First-principles data

the reaction CH2CH* → CH2C* + H* on Al-terminated Al3Ti(110) / RPBE//rev-vdW-DF2 / Ea from the adsorbed reactant 0.44 eV
elementary step 1,3-cyclohexadiene* → cyclo[CH2CHCHCHCHCH]* + H* over W(110), chd: 1,3-cyclohexadiene / optB88-vdW//rev-vdW-DF2 (remark: the same calculation in rev-vdW-DF2 missed its lab check) / Ea from the adsorbed reactant 0.22 eV / transition-state energy referenced to the vapour-phase reactant -2.26 eV
CHCCCHCHC* → CCHCHC* + CHC* on Ir(211) / optB88-vdW//rev-vdW-DF2 (remark: the same calculation in rev-vdW-DF2 missed its lab check) / Ea from the adsorbed reactant 1.15 eV
the reaction Al(C2H5)F2* → AlF2* + C2H5* on Al/Ir-terminated IrAl(110) / optB88-vdW//rev-vdW-DF2 (remark: the same calculation in rev-vdW-DF2 missed its lab check; the saddle has no imaginary mode on a rigid slab; an earlier saddle may be higher) / Ea from the adsorbed reactant 0.33 eV / transition-state energy referenced to the vapour-phase reactant -1.90 eV
CHCC* → CH* + C2* on Mo(321) / r²SCAN+rVV10//rev-vdW-DF2 (remark: the same calculation in rev-vdW-DF2 missed its lab check) / Ea from the adsorbed reactant 0.80 eV
the reaction SiH2* → SiH* + H* on Rh(111) / rev-vdW-DF2 (remark: this method missed its lab check; a bond is so stretched that an adsorbate may be little more than its pieces; further bonds break past the saddle) / Ea from the adsorbed reactant 0.00 eV
the reaction CF2CO* → CFCO* + F* on Ru(0001) / RPBE//rev-vdW-DF2 / Ea from the adsorbed reactant 0.41 eV / transition-state energy referenced to the vapour-phase reactant -1.77 eV
H atom transfer from adsorbed CH3CH2CH2C to the Si-terminated C54-TiSi2(111) surface, leaving CH3CH2CHC* / r²SCAN+rVV10//rev-vdW-DF2 (remark: the same calculation in rev-vdW-DF2 missed its lab check) / Ea from the adsorbed reactant 0.76 eV
AlH(CH3)2* fragmentation step giving AlH(CH3)* + CH3* on a θ-CuAl2(001) slab terminated by Al / RPBE//rev-vdW-DF2 / Ea from the adsorbed reactant 0.28 eV / transition-state energy referenced to the vapour-phase reactant -0.69 eV
splitting of an adsorbed C2H2 molecule into 2 CH adspecies on Al/Rh-terminated RhAl(110) / RPBE//rev-vdW-DF2 / Ea from the adsorbed reactant 2.10 eV / transition-state energy referenced to the vapour-phase reactant 0.39 eV
CH3CHO* → CH3CO* + H* on Al/Co-terminated CoAl(110) / rev-vdW-DF2 (remark: this method missed its lab check) / Ea from the adsorbed reactant 0.02 eV / transition-state energy referenced to the vapour-phase reactant -1.50 eV
the reaction cyclo[C(CCH3)CCCHCH]* → cyclo[C(CCH2)CCCHCH]* + H* on Ni/Si-terminated NiSi(111) / r²SCAN+rVV10//rev-vdW-DF2 (remark: the same calculation in rev-vdW-DF2 missed its lab check) / Ea from the adsorbed reactant 0.94 eV
*CHNH2 → *CNH2 + *H over Ni(111) / rev-vdW-DF2 (remark: this method missed its lab check) / Ea from the adsorbed reactant 0.16 eV
formation of MoCl* and Cl* from MoCl2* on the Mo/N-terminated β-Mo2N(001) slab / RPBE//rev-vdW-DF2 / Ea from the adsorbed reactant 0.73 eV
*Al(CH3)F → *AlF + *CH3 on the Al-terminated (110) facet of Al3Ta / RPBE//rev-vdW-DF2 (remark: the saddle has no imaginary mode on a rigid slab) / Ea from the adsorbed reactant 0.80 eV
the reaction SiCl2I* → SiClI* + Cl* on Si-terminated TaSi2(10-12) / r²SCAN+rVV10//rev-vdW-DF2 (remark: the same calculation in rev-vdW-DF2 missed its lab check) / Ea from the adsorbed reactant 0.25 eV